Calculated properties

crystal & space group & system & theory & remark & result & experiment \\
\hline
Sc3HfZr2P6 & C2/m & - & r2SCAN+D3(BJ)+SOC & doubtful: it includes the strain energy of another functional's geometry & ΔH$_f$ -1.66 eV/atom & - \\
AlMo$_4$N$_2$Si & #187 & - & HSE06 & - & calculated E$_{gap}$ 0.00 eV & - \\
Cu$_3$MgPd$_2$ & #123 & - & WC & - & mean density of states in a window of roughly ±0.2 eV centred on E$_F$ 0.334 states/eV per atom & - \\
AgCuGe$_2$La & #119 & - & PET-OMat-S (machine-learned potential) & - & average volume per atom 19.8 Å3/atom & - \\
2H-tungsten disulphide & #194 & +6.75% shear deformation between [0001] and [1$\bar{1}$00] & HSE06+D3 & - & calculated E$_{gap}$ 1.65 eV & unstrained WS2 (P63/mmc): band gap 1.32 eV (indirect, bulk) \\
BiSbTe$_3$ & #10 & P = 1.5 GPa & r2SCAN+D3(BJ) & - & maximum distance from Te to its first-shell neighbors 3.201 Å; relative change in volume ΔV/V$_0$ -4.270 % & - \\
zirconium monogermanide & #63 & fixed ZrSi cell & PBEsol & without LO-TO splitting & highest Γ-point phonon frequency 284 cm⁻¹ & - \\
AgBaGePdSn & #44 & - & optB86b-vdW & - & mean density of states in a window of roughly ±0.2 eV centred on E$_F$ 0.544 states/eV per atom & - \\
BaCaTe$_2$ & #160 & fixed BaSrTe$_2$ cell & r2SCAN & - & mean distance to the closest neighbouring atom 3.380 Å; average nearest-neighbor distance at the 6-coordinate Ca site 3.325 Å & - \\
AuInSn$_2$ & #99 & - & r2SCAN-L & - & calculated E$_{gap}$ 0.00 eV & - \\
Ag$_2$AsPSr$_2$ & #187 & P = 3 GPa & r2SCAN & - & average volume per atom 23.0 Å3/atom & - \\
ScWF6 & Fm-3m & - & SevenNet-0 (machine-learned potential) & - & average volume per atom 18.0 Å3/atom & - \\
CdMg$_4$S$_6$Zn & #12 & P = 10 GPa & r2SCAN & - & lowest zone-center optical phonon frequency (negative if imaginary) 86.93 cm⁻¹; one-third of the trace of the high-frequency dielectric tensor 5.791; directionally averaged long-wavelength refractive index 2.406 & - \\
BiI$_4$Sb$_3$Te$_4$ & #156 & - & HSE06+D3(BJ) & - & bulk modulus 28 GPa & - \\
antimony tribromide & #2 & P = 4 GPa & HSE06+D3(BJ) & without LO-TO splitting & highest Γ-point phonon frequency 215 cm⁻¹ & - \\
Hg$_4$SSe$_4$Zn & #160 & fixed Cd$_4$ZnSSe$_4$ cell & HSE06 & - & calculated smallest direct gap 0.189 eV & - \\